At the GGA-PBE level, a free-standing 2D crystal of Sb2Te3 shows a CBM depth below vacuum of 4.4 eV. At the vdW-DF2 level, a sheet of MnBi2Se2Te2 shows a CBM depth below vacuum of 5.1 eV. At the MS2 level, a free-standing 2D crystal of Ti3SeS5 (lattice fixed to that of Hf3SeS5) (remark: doubtful) shows a CBM depth below vacuum of 5.6 eV. At the r²SCAN level, a free-standing 2D crystal of Y2MgH8 shows a CBM depth below vacuum of 3.9 eV. At the PBEsol+D3 level, a sheet of Sb2Se3 (-2% biaxial strain in its plane) shows a CBM depth below vacuum of 4.2 eV. At the PBE+D3(BJ) level, a free-standing 2D crystal of ordered Sn0.5Ge0.5O2 (uniaxially strained by +1.6% along a shortest lattice vector) shows a CBM depth below vacuum of 6.2 eV. According to r²SCAN, a sheet of Ga2TeSe (+2% uniaxial strain in its plane, at right angles to a shortest lattice vector) (remark: doubtful) has a CBM depth below vacuum of 4.2 eV. At the LAK level, a free-standing 2D crystal of NbOBrI (in-plane strain: -0.75%, biaxial) shows a CBM depth below vacuum of 4.7 eV. At the LDA level, a free-standing 2D crystal of ZrHf2S3Se3 shows a CBM depth below vacuum of 5.3 eV. According to GGA-PBEsol, a sheet of PtTe2 has a CBM depth below vacuum of 4.0 eV. According to GGA-PBEsol, a free-standing 2D crystal of HAlO2 (uniaxial strain of +1.2% in the sheet plane, transverse to the shortest primitive vector) has a CBM depth below vacuum of 1.4 eV. At the r2SCAN+rVV10 level, a free-standing 2D crystal of Sn2GeMgO4 (uniaxial Δa/a_0 = +1.6% at fixed transverse dimensions, with a the shortest lattice vector) (remark: doubtful) shows a CBM depth below vacuum of 2.1 eV. At the LAK level, a sheet of Sn2SSe (+3.2% uniaxial strain in its plane, at right angles to a shortest lattice vector) shows a CBM depth below vacuum of 3.1 eV. At the PBE+SOC level, a free-standing 2D crystal of SnSb2Te4 (in-plane strain: +0.8%, biaxial) shows a CBM depth below vacuum of 4.6 eV. At the PBE+D3(BJ) level, a free-standing 2D crystal of ordered Sb2S1.5Se0.5Te (uniaxial strain of +1.2% in the sheet plane, transverse to the shortest primitive vector) (remark: doubtful) shows a CBM depth below vacuum of 4.5 eV. At the r²SCAN level, a free-standing 2D crystal of YOBr (lattice fixed to that of SbOBr) shows a CBM depth below vacuum of 2.1 eV. At the LDA level, a free-standing 2D crystal of BiSbTe3 shows a CBM depth below vacuum of 4.5 eV. According to GGA-PBE, a free-standing 2D crystal of PtS2 has a CBM depth below vacuum of 4.6 eV. At the GGA-PBEsol level, a free-standing 2D crystal of WS2 (in-plane strain: +2%, biaxial) shows a CBM depth below vacuum of 4.2 eV. At the GGA-PBE level, a free-standing 2D crystal of SnSe (lattice fixed to that of GeSe) shows a CBM depth below vacuum of 3.3 eV. According to HSE06@PBE, a free-standing 2D crystal of PbO has a CBM depth below vacuum of 2.2 eV. According to PBE0@PBE, a free-standing 2D crystal of ordered WS1.5Se0.5 (in-plane strain: +2%, biaxial) (remark: doubtful) has a CBM depth below vacuum of 3.8 eV. At the GGA-PBE level, a free-standing 2D crystal of Sn2HfS5Se shows a CBM depth below vacuum of 5.5 eV. According to GGA-PBE, a sheet of WMoS4 has a CBM depth below vacuum of 4.2 eV.